First-principles data

With r2SCANh, we obtain for LaGaH6 (R-3, #148) a ΔH_f of -0.3 eV per atom.

Calculations on Sc2TaAlC2 (P63/mmc) with DFT-r2SCAN yield a ΔH_f of -0.7 eV per atom.

Calculations on TaHS2 (P63/mmc) with rev-vdW-DF2 yield a ΔH_f of -0.9 eV per atom.

With DFT-r2SCAN, we obtain for CuNiS4 (P21/c) a ΔH_f of -0.3 eV per atom.